Crystal  Space group  System  Theory  Remark  Theoretical energy gap [eV]
molybdenum ruthenium iridium oxide (MoRuIrO6)  P3m1, No. 156  biaxial ε∥ = -1.2%, (0001) plane  HSE06 hybrid DFT  -  0.0
TaTiNb5Pd  Immm  +2.4% uniaxial strain along [100]  GGA-PBEsol  -  0.0
MgMnCu4Al2 intermetallic  P4/mmm, No. 123  -  PBEsol+DMFT  not the ground state  0.0
HfN8Si5  I-4, No. 82  biaxial ε∥ = +3%, (001) plane  HSE06 hybrid DFT  -  4.6